| Crystal | Space group | Functional | Remark | Alloy formation enthalpy from the I222 parent compounds RbTlAu2I4 and RbTlCu2I4 [meV per atom] |
|---|---|---|---|---|
| RbTlCuAuI4 | C2, monoclinic | r2SCAN0 | doubtful: the cell and its end members may not have kept one structure | -4.436 |